- missing O atom near the interface of a HfO2 film on GaAs(110), 4.2 Å into the amorphous HfO2 from interface 1, the upper (110) face of GaAs against HfO2, at a site bonded to 4 Hf: r2SCAN (remark: one site in one model; a lower electronic state wasn't relaxed; includes a wider rearrangement of the stack; the same calculation in HSE06 missed its lab check) effective correlation energy U (charge -1) 0.42 eV
- O interstitial defect in a low-density amorphous InGaZnO4 network (5.53 g cm⁻³), at a site where it rests at charge 0 as a peroxide ion, with O bonded to Zn at 1.89 Å, In at 2.10 Å, and O bonded to Ga at 1.88 Å, Zn at 2.13 Å: HISS (remark: a learned potential made the glass; not checked against measurements, and a related check on crystals missed; a single hole may be bound too weakly; one site in one model) effective correlation energy U -0.94 eV
- gallium vacancy in the vicinity of the interface between a pseudomorphic In0.5Ga0.5As layer and InP(001), 5.2 Å into the In0.5Ga0.5As from interface 1, at a site bonded to 4 As: HISS (remark: one site in one model; the defect moves or rebonds away from this site; a broken-symmetry spin state; the same calculation in HSE06 missed its lab check) effective correlation energy U (charge -1) -0.09 eV
- P vacancy near the interface between Al2O3 and In-terminated InP(001), 2.0 Å into the InP from interface 1, the upper cation-terminated (001) face of InP against Al2O3, at a site bonded to 4 In: HISS (remark: one site in one model; includes a wider rearrangement of the stack; not converged with the cell's size; a charge may be bound only by the small cell; the same calculation in HSE06 missed its lab check) effective correlation energy U (charge 0) 0.12 eV
- N_O near the a-Al2O3/a-InGa3Zn2O8 interface, 0.2 Å into the amorphous InGa3Zn2O8 from interface 1, at a site bonded to 1 Al + 1 Ga + 1 Zn: TASK (remark: one site in one model; a nearby site is lower; a lower state of another sort isn't counted; includes a wider rearrangement of the stack; not converged with the cell's size; the same calculation in HSE06 missed its lab check) effective correlation energy U (charge +3) 1.12 eV, effective correlation energy U (charge +2) 0.04 eV
- vacant N site near the interface of SiO2 on both polar faces of GaN, 1.3 Å into the GaN from interface 1, the Ga face, (0001), of GaN against SiO2, at a site bonded to 4 Ga: r2SCAN (remark: one site in one model; the defect moves or rebonds away from this site; includes a wider rearrangement of the stack; a lower state of another sort isn't counted; not converged with the cell's size; the same calculation in HSE06 missed its lab check) effective correlation energy U (charge +2) -0.47 eV
- S_O near the a-HfO2/monolayer MoS2 interface, 5.5 Å into the amorphous HfO2 from interface 2, at a site bonded to 3 Hf: TASK (remark: one site in one model; not converged with the cell's size; its depth differs with its charge; the same calculation in HSE06 missed its lab check) effective correlation energy U (charge +3) -1.13 eV, effective correlation energy U (charge +2) 1.85 eV, effective correlation energy U (charge +1) -1.53 eV
- near-interfacial O_i defect in an a-Al2O3/a-SiO2 stack, 5.5 Å into the amorphous Al2O3 from interface 2, bonded to 1 O at charge +2, bonded to 2 Al at charge -2: HSE06 (remark: one site in one model; includes a wider rearrangement of the stack; the defect moves or rebonds away from this site; not converged with the cell's size; its depth differs with its charge; this method missed its lab check) effective correlation energy U (charge 0) 1.32 eV, effective correlation energy U (charge -1) -1.08 eV
- near-interfacial O_i defect in an a-HfO2/a-InGa3Zn2O8 stack, 0.1 Å into the amorphous HfO2 from interface 2, bonded to 1 In + 2 O at charge +2, bonded to 2 Ga + 1 In + 1 Zn at charge -2: HSE06 (remark: one site in one model; the defect moves or rebonds away from this site; this method missed its lab check) effective correlation energy U (charge -1) -1.29 eV
- interstitial oxygen close to the interface of SiO2 with the (11-20) face of 4H-SiC, 7.4 Å into the 4H-SiC from interface 2, bonded to 1 C + 2 Si at charge +2, bonded to 4 Si at charge -2: TASK (remark: one site in one model; the same calculation in HSE06 missed its lab check) effective correlation energy U (charge +1) 0.45 eV, effective correlation energy U (charge 0) 3.40 eV
- Zn_Si near the a-SiO2/a-InGaZnO4 interface, 0.5 Å into the amorphous SiO2 from interface 2, at a site bonded to 4 O: HSE06 (remark: one site in one model; includes a wider rearrangement of the stack; involves a charge at which the stack's own anions bond to each other; not converged with the cell's size; this method missed its lab check) effective correlation energy U (charge -1) 0.34 eV
- V_O defect in the interface region of a-ZrO2 on a-SiO2, 4.1 Å into the amorphous SiO2 from interface 2, at a site bonded to 2 Si: r2SCAN (remark: one site in one model; not converged with the cell's size; the same calculation in HSE06 missed its lab check) effective correlation energy U (charge +1) -1.61 eV
- O_i near the Al2O3/Al0.25Ga0.75N(0001) interface, 0.9 Å into the amorphous Al2O3 from interface 1, the Ga face, (0001), of Al0.25Ga0.75N against Al2O3, bonded to 3 Al at charge +1, bonded to 3 Al at charge -2: HISS (remark: one site in one model; the defect moves or rebonds away from this site; its depth differs with its charge; the same calculation in HSE06 missed its lab check) effective correlation energy U (charge 0) 1.57 eV
- silicon vacancy near the interface between SiO2 and Si0.75Ge0.25(110) strained to the Si lattice, 6.7 Å into the Si0.75Ge0.25 from interface 1, at a site bonded to 2 Ge + 2 Si: HSE06 (remark: one site in one model; this method missed its lab check) effective correlation energy U (charge 0) 0.84 eV, effective correlation energy U (charge -1) 0.27 eV, effective correlation energy U (charge -2) 0.47 eV
- indium on the arsenic site near the HfO2/indium-terminated InAs(001) interface, 1.1 Å into the InAs from interface 2, the lower cation-terminated (001) face of InAs against HfO2, at a site bonded to 4 In: r2SCAN (remark: one site in one model; the same calculation in HSE06 missed its lab check) effective correlation energy U (charge -1) 0.10 eV
- an O vacancy near the interface of Al2O3 on In-terminated InAs(001), 1.1 Å into the amorphous Al2O3 from interface 2, the lower cation-terminated (001) face of InAs against Al2O3, at a site bonded to 2 Al + 1 In: TASK (remark: one site in one model; not converged with the cell's size; a lower structure may be missing; the same calculation in HSE06 missed its lab check) effective correlation energy U (charge +1) -0.63 eV
- N on O's site near the interface of amorphous Al2O3 on amorphous InGaZn4O7, 6.4 Å into the amorphous InGaZn4O7 from interface 1, at a site bonded to 1 Ga + 1 In + 2 Zn: HSE06 (remark: one site in one model; includes a wider rearrangement of the stack; this method missed its lab check) effective correlation energy U (charge +1) 0.57 eV, effective correlation energy U (charge 0) -1.12 eV
- Ga on Hf's site near the interface of amorphous HfO2 on amorphous InGaZn4O7, 1.0 Å into the amorphous HfO2 from interface 1, at a site bonded to 7 O: r2SCAN (remark: one site in one model; includes a wider rearrangement of the stack; involves a charge at which the stack's own anions bond to each other; not converged with the cell's size; the same calculation in HSE06 missed its lab check) effective correlation energy U (charge 0) -1.26 eV
- Ga vacancy near the interface of SiO2 on polar Al0.25Ga0.75N, 5.8 Å into the Al0.25Ga0.75N from interface 1, the metal face, (0001), of Al0.25Ga0.75N against SiO2, at a site bonded to 4 N: r2SCAN (remark: one site in one model; the defect moves or rebonds away from this site; not converged with the cell's size; a broken-symmetry spin state; the same calculation in HSE06 missed its lab check) effective correlation energy U (charge +1) -0.27 eV
- Ge vacancy near the SiO2/Ge(001) interface, 3.4 Å into the Ge from interface 1, at a site bonded to 4 Ge: TASK (remark: one site in one model; not converged with the cell's size; the same calculation in HSE06 missed its lab check) effective correlation energy U (charge -2) 0.62 eV, effective correlation energy U (charge -3) 0.33 eV
- a P vacancy near the interface of HfO2 on In-terminated InP(001), 2.0 Å into the InP from interface 2, the lower cation-terminated (001) face of InP against HfO2, at a site bonded to 4 In: HISS (remark: one site in one model; the same calculation in HSE06 missed its lab check) effective correlation energy U (charge +2) -0.35 eV
- vacant Al site near the interface of Si3N4 on both polar faces of Al0.25Ga0.75N, 3.2 Å into the Al0.25Ga0.75N from interface 1, the metal face, (0001), of Al0.25Ga0.75N against Si3N4, at a site bonded to 4 N: HISS (remark: one site in one model; the defect moves or rebonds away from this site; a broken-symmetry spin state; the same calculation in HSE06 missed its lab check) effective correlation energy U (charge 0) 0.38 eV
- interstitial O near the interface of Al2SiO5 on GaN(0001), 0.0 Å into the amorphous Al2SiO5 from interface 2, the N face, (000-1), of GaN against Al2SiO5, bonded to 1 Al + 3 Ga at charge +2, bonded to 1 Ga + 2 Si at charge -2: TASK (remark: one site in one model; includes a wider rearrangement of the stack; the defect moves or rebonds away from this site; its depth differs with its charge; the same calculation in HSE06 missed its lab check) effective correlation energy U (charge +1) -2.84 eV
- Fe on Si's site near the interface of pseudomorphic Si0.75Ge0.25 on Si(001), 2.1 Å into the Si0.75Ge0.25 from interface 1, at a site bonded to 4 Si: HSE06 (remark: one site in one model) effective correlation energy U (charge 0) 0.31 eV, effective correlation energy U (charge -1) 0.68 eV
- H interstitial near the interface of a-SiO2 and the (-201) face of β-phase Ga2O3, 1.6 Å into the amorphous SiO2 from interface 2, bonded to 1 O at charge +1, bonded to 1 Ga at charge -1: r2SCAN (remark: one site in one model; the H stays a proton, with its electrons on the stack's own atoms; its depth differs with its charge; the same calculation in HSE06 missed its lab check) effective correlation energy U (charge 0) -4.17 eV
- interstitial titanium near the Si(001)/SiO2 interface (model 2), 1.0 Å into the Si from interface 1, bonded to 3 O + 1 Si at charge +2, bonded to 3 O + 1 Si at charge -1: HISS (remark: one site in one model; not converged with the cell's size) effective correlation energy U (charge +1) 2.63 eV
- hydrogen at an interstitial site near the junction of orthorhombic-phase HfO2(100) and amorphous Al2O3, 3.5 Å into the amorphous Al2O3 from interface 1, bonded to 1 O at charge +1, bonded to 2 Al at charge -1: HSE06 (remark: one site in one model; its depth differs with its charge; this method missed its lab check) effective correlation energy U (charge 0) -3.29 eV
- interstitial O near the interface of HfO2/SiO2 on Si(001), 0.1 Å into the amorphous SiO2 from interface 2, the first interface of SiO2 with HfO2, bonded to 1 Hf + 1 O + 1 Si at charge 0, bonded to 1 Hf + 1 Si at charge -2: TASK (remark: one site in one model; the defect moves or rebonds away from this site; its depth differs with its charge; the same calculation in HSE06 missed its lab check) effective correlation energy U (charge -1) -2.88 eV
- a Si vacancy near the interface of SiO2 on relaxed Si0.5Ge0.5(001), 3.3 Å into the Si0.5Ge0.5 from interface 2, at a site bonded to 2 Ge + 2 Si: TASK (remark: one site in one model; a nearby site is lower; a lower state of another sort isn't counted; includes a wider rearrangement of the stack; the same calculation in HSE06 missed its lab check) effective correlation energy U (charge 0) 0.90 eV, effective correlation energy U (charge -1) 0.38 eV
- interface-adjacent O vacancy for o-Hf0.5Zr0.5O2(100) on a-Al2O3, 3.3 Å into the orthorhombic Hf0.5Zr0.5O2 from interface 1, at a site bonded to 1 Hf + 2 Zr: HSE06 (remark: one site in one model; this method missed its lab check) effective correlation energy U (charge +1) 0.46 eV, effective correlation energy U (charge 0) 0.94 eV, effective correlation energy U (charge -1) -0.09 eV
- As-vacancy defect near the Al2O3–In0.5Ga0.5As(001) (cation-terminated) interface, 4.9 Å into the In0.5Ga0.5As from interface 1, the upper cation-terminated (001) face of In0.5Ga0.5As against Al2O3, at a site bonded to 2 Ga + 2 In: r2SCAN (remark: one site in one model; the defect moves or rebonds away from this site; includes a wider rearrangement of the stack; the same calculation in HSE06 missed its lab check) effective correlation energy U (charge -2) 0.01 eV
- an O vacancy near the interface of orthorhombic HfO2(100) on amorphous SiO2, 4.5 Å into the orthorhombic HfO2 from interface 1, at a site bonded to 3 Hf: HISS (remark: one site in one model; a nearby site is lower; a lower state of another sort isn't counted; the same calculation in HSE06 missed its lab check) effective correlation energy U (charge +1) 0.27 eV